Mg3PBrI2 in Pm by r²SCAN => avg. 1NN shell distance (Mg site) 2.635 Å
Ba4Mg2BiAsSb2 in Pm by r²SCAN => avg. 1NN shell distance (Mg site) 3.125 Å